Task: estimate the r2SCAN meta-GGA result for Pr<sub>6</sub>Fe<sub>13</sub>Ag (I4/mcm, #140).
Answer: ΔH<sub>f</sub> 0.0 eV per atom

Task: estimate the r2SCAN meta-GGA result for Na3Mn2InSe6 (C2/m).
Answer: Mn atomic magnetic moment μ(Mn) 4.03 μ_B

Q: What does r2SCAN meta-GGA give for La<sub>2</sub>Pd<sub>4</sub>AuSb<sub>3</sub> (P-4m2, #115)?
A: The electron occupation of the 5d subshell per gold atom is 9.7, the occupied Au 5d band centre relative to E<sub>F</sub> is -4.46 eV, the electron occupation of the 5s subshell per antimony atom is 1.5, the occupied Sb 5s band centre relative to E<sub>F</sub> is -10.04 eV, the electron occupation of the 5p subshell per antimony atom is 3.5 and the occupied Sb 5p band centre relative to E<sub>F</sub> is -3.42 eV.

Task: estimate the r2SCAN meta-GGA result for YMg<sub>2</sub>Sn<sub>2</sub> (P4/mmm, #123).
Answer: G-modulus 17.4 GPa, E 47.2 GPa, transverse contraction ratio 0.36, theoretical density 4.93 g/cc, inverse volume compressibility 56.0 GPa and universal anisotropy index A^U 3.2

Task: estimate the r2SCAN meta-GGA result for Ca<sub>2</sub>Ni<sub>3</sub>PdGe<sub>4</sub> (P-4m2, #115).
Answer: intraband plasma frequency 4.91 eV, RMS Fermi velocity 5.63 ×10⁵ m/s, ρλ 11.7 ×10⁻¹⁶ Ω m², smallest principal plasma frequency 3.60 eV, Drude plasma energy (maximum over directions) 5.45 eV and ρ<sub>0λ</sub> along the best axis 9.15 ×10⁻¹⁶ Ω m²

Q: What does HSE06 hybrid DFT give for Ba2Sc2O5 (C2/c)?
A: The calculated minimum direct band gap is 4.79 eV and the calculated SOC-corrected band gap is 4.74 eV.

Q: What does r²SCAN+rVV10 give for alpha-tetraphosphorus tetrasulfide?
A: The average electron effective mass is 1.80 mₑ.

Q: What does r2SCAN meta-GGA give for BaEu<sub>2</sub>ZnO<sub>5</sub> (Pnma, #62)?
A: The opposite-spin valence band edge below the VBM is 0.40 eV and the absolute difference between majority- and minority-spin CBM energies is 3.25 eV.